Calculated properties

When an isolated pair of neutral Be and Na atoms (lowest electronic state found, the interaction energy over the bare nuclei's repulsion) is calculated with scalar-relativistic r2SCAN (remark: not checked against measurements), the Coulomb screening factor for atoms 0.6 Å apart is 0.0868, the Coulomb screening factor for atoms 0.7 Å apart is 0.0604, the Coulomb screening factor for atoms 0.8 Å apart is 0.0430, the Coulomb screening factor for atoms 0.9 Å apart is 0.0317, the Coulomb screening factor for atoms 1 Å apart is 0.0245 and the Coulomb screening factor for atoms 1.1 Å apart is 0.0196.